Computed values

| Formula | Space group | Method | Remark | ω<sub>max</sub>(Γ) [1/cm] |
|---|---|---|---|---|
| Sr4SnS5 | I4 | r²SCAN+rVV10 | without LO-TO splitting | 232 |
| TlBr<sub>2</sub>F | C2/m | r²SCAN+rVV10 | has imaginary modes; without LO-TO splitting | 359 |
| BiSnF5 | C2/c | r²SCAN | has imaginary modes; without LO-TO splitting | 503 |
| VP<sub>2</sub>O<sub>7</sub> | Fdd2 | r²SCAN+U | without LO-TO splitting | 1356 |
| pyrite-type SnN<sub>2</sub> | - | r²SCAN | without LO-TO splitting | 880 |
| Mg<sub>3</sub>MnTe<sub>4</sub> | Pmn2<sub>1</sub> | r²SCAN+rVV10 | without LO-TO splitting | 269 |
| Tl3ScF6 | Fm-3m | r²SCAN | has imaginary modes; without LO-TO splitting | 529 |
| orthorhombic calcium metaplumbate | - | r²SCAN | has imaginary modes; without LO-TO splitting | 601 |